First-principles data

Task: estimate the HSE06 hybrid DFT result for RhMgBa$_{2}$O$_{6}$ (Fm$\bar{3}$m, no. 225) (remark: not the ground state; doubtful: it includes the strain energy of another functional's geometry).
Answer: formation energy -2.0 eV per atom

Q: What does SOGGA give for LaNi4Pb (Cmmm) (remark: doubtful: it includes the strain energy of another functional's geometry)?
A: The formation energy is -0.2 eV per atom.

Task: estimate the r2SCAN meta-GGA result for SnBeSi$_{2}$As$_{4}$ (I$\bar{4}$, no. 82).
Answer: formation energy 0.0 eV per atom

Task: estimate the optB88-vdW result for Ti4FeCu3 (P4/mmm) (remark: doubtful: it includes the strain energy of another functional's geometry).
Answer: formation energy -0.1 eV per atom

Q: What does SevenNet-0+D3(BJ) (machine-learned potential) give for NOBr (Pnma) (remark: doubtful: it relaxed to a cell whose proportions differ from the given one's by over 8%)?
A: The formation energy is -0.1 eV per atom.

Task: estimate the RPA@r2SCAN result for B2 InLa.
Answer: formation energy -0.6 eV per atom

Q: What does PET-MAD-S 1.6 (machine-learned potential) give for Al$_{3}$Au$_{3}$Zr$_{2}$Sc (Amm2, no. 38)?
A: The formation energy is -0.7 eV per atom.

Task: estimate the r2SCAN meta-GGA result for Ga$_{2}$LaSi$_{2}$ (P$\bar{3}$m1, no. 164).
Answer: formation energy -0.4 eV per atom